When the O atom (of those within 4 Å) whose 1s level changes most at an O vacancy (charge +2) in amorphous In-Ga-Zn oxide (In:Ga:Zn = 1:2:1) is calculated with r2SCAN with a full core hole (remark: such values missed their lab check; a learned potential made the glass; some sites aren't minima in HSE06; some sites include a lasting rearrangement of the glass), the O K-edge XAS centroid (528–548 eV, 1 eV broadening, calibrated to the measured ZnO peak), averaged over the 3 sites bonded to 1 In and 2 Ga is 538.39 eV, the O K-edge NEXAFS centroid position (528 to 548 eV, broadened by 1 eV, energy axis calibrated on the experimental ZnO peak, mean of the 4 absorbing sites with a first coordination shell of 1 In, 2 Ga and 1 Zn) is 538.41 eV, the O K-edge XANES onset energy shift with respect to the same atom in the defect-free host, 34-site average is -0.22 eV, the displacement of the oxygen K-edge absorption threshold energy from the same atom's defect-free value, minimum over 34 sites is -1.73 eV, the ΔE_onset (O K-edge XAS, same atom with defect minus without, max over 34 sites) is 0.51 eV and the 1σ scatter of the energy shift of the O K-edge XAS onset over 34 sites is 0.44 eV.

When a random O atom in a-In–Ga–Zn–O with cation ratio In:Ga:Zn = 3:1:1 (pristine structure) is calculated with r2SCAN with half a core hole (remark: such values missed their lab check; a learned potential made the glass), the centre of gravity of the oxygen K-edge X-ray absorption from 528 to 548 eV, with 1 eV broadening and the energy scale set by the measured ZnO peak, smallest of 64 site values is 537.95 eV, the centre of gravity of the oxygen K-edge X-ray absorption from 528 to 548 eV, with 1 eV broadening and the energy scale set by the measured ZnO peak, largest of 64 site values is 539.31 eV, the O K-edge centroid scatter (1σ, 64 sites) is 0.28 eV, the O K-edge XAS centroid (528–548 eV, 1 eV broadening, calibrated to the measured ZnO peak), averaged over the 15 sites bonded to 2 In and 1 Ga is 538.65 eV, the O K-edge NEXAFS centroid position (528 to 548 eV, broadened by 1 eV, energy axis calibrated on the experimental ZnO peak, mean of the 7 absorbing sites with a first coordination shell of 2 In, 1 Ga and 1 Zn) is 538.83 eV and the O K-edge XAS centroid (528–548 eV, 1 eV broadening, calibrated to the measured ZnO peak), averaged over the 5 sites bonded to 2 In and 2 Zn is 538.62 eV.

We ran r2SCAN with half a core hole on the O atom (of those within 4 Å) whose 1s level changes most at an O vacancy (charge +2) in amorphous In-Ga-Zn oxide (In:Ga:Zn = 5:1:3) (remark: such values missed their lab check; a learned potential made the glass; some sites aren't minima in HSE06; some sites include a lasting rearrangement of the glass) and found that its normalized first moment of the O K-edge absorption spectrum over 528–548 eV (1 eV broadening, calibrated to the measured ZnO peak, 27-site average) is 538.53 eV, its centre of gravity of the oxygen K-edge X-ray absorption from 528 to 548 eV, with 1 eV broadening and the energy scale set by the measured ZnO peak, smallest of 27 site values is 538.01 eV, its centre of gravity of the oxygen K-edge X-ray absorption from 528 to 548 eV, with 1 eV broadening and the energy scale set by the measured ZnO peak, largest of 27 site values is 538.99 eV, its O K-edge centroid scatter (1σ, 27 sites) is 0.27 eV, its O K-edge XAS centroid (528–548 eV, 1 eV broadening, calibrated to the measured ZnO peak), averaged over the 6 sites bonded to 2 In and 2 Zn is 538.43 eV and its O K-edge XAS centroid (528–548 eV, 1 eV broadening, calibrated to the measured ZnO peak), averaged over the 5 sites bonded to 3 In and 1 Zn is 538.32 eV.

We ran r2SCAN with half a core hole on the O atom (of those within 4 Å) whose 1s level changes most at an O vacancy (charge +2) in amorphous indium-gallium oxide (1:1 In:Ga) (remark: such values missed their lab check; a learned potential made the glass; some sites aren't minima in HSE06; some sites include a lasting rearrangement of the glass) and found that its normalized first moment of the O K-edge absorption spectrum over 528–548 eV (1 eV broadening, calibrated to the measured ZnO peak, 3-site average for O bound to 4 In) is 538.33 eV, its O K-edge XAS centroid (528–548 eV, 1 eV broadening, calibrated to the measured ZnO peak), averaged over the 9 sites bonded to 1 In and 2 Ga is 539.16 eV, its O K-edge XANES onset energy shift with respect to the same atom in the defect-free host, 38-site average is -0.05 eV, its displacement of the oxygen K-edge absorption threshold energy from the same atom's defect-free value, minimum over 38 sites is -1.17 eV, its ΔE_onset (O K-edge XAS, same atom with defect minus without, max over 38 sites) is 0.78 eV and its 1σ scatter of the energy shift of the O K-edge XAS onset over 38 sites is 0.50 eV.